Simulation summary

ThPtP (P$\bar{6}$m2) by derived from the RPA on the volume (on r2SCAN's orbitals) => mass of Th per volume by the RPA 6.37 g/cm³
Th$_5$Si$_6$ (Cmmm) by derived from the RPA on the volume (on r2SCAN's orbitals) => mass of Th per volume by the RPA 7.60 g/cm³
MnTh$_2$N$_3$ (Immm) by derived from the RPA on the volume (on r2SCAN's orbitals) => mass of Th per volume by the RPA 8.99 g/cm³
CaTh3N4 (Cmmm) by derived from the RPA on the volume (on r2SCAN's orbitals) => mass of Th per volume by the RPA 8.55 g/cm³
ThP (Fm-3m) by derived from the RPA on the volume (on r2SCAN's orbitals) => mass of Th per volume by the RPA 7.80 g/cm³
BaThN$_2$ (R$\bar{3}$m) by derived from the RPA on the volume (on r2SCAN's orbitals) => mass of Th per volume by the RPA 4.87 g/cm³
Th$_4$CSe$_3$ (Cmmm) by derived from the RPA on the volume (on r2SCAN's orbitals) => mass of Th per volume by the RPA 7.87 g/cm³
CrB-type ThPt by derived from the RPA on the volume (on r2SCAN's orbitals) => mass of Th per volume by the RPA 7.87 g/cm³
FeTh$_2$N$_3$ (Immm) by derived from the RPA on the volume (on r2SCAN's orbitals) => mass of Th per volume by the RPA 8.81 g/cm³
ThPt2 (I4/mmm) by derived from the RPA on the volume (on r2SCAN's orbitals) => mass of Th per volume by the RPA 6.14 g/cm³
Th$_3$Si$_4$ (Immm) by derived from the RPA on the volume (on r2SCAN's orbitals) => mass of Th per volume by the RPA 7.37 g/cm³
Th$_2$NiC$_2$ (I4/mmm) by derived from the RPA on the volume (on r2SCAN's orbitals) => mass of Th per volume by the RPA 8.78 g/cm³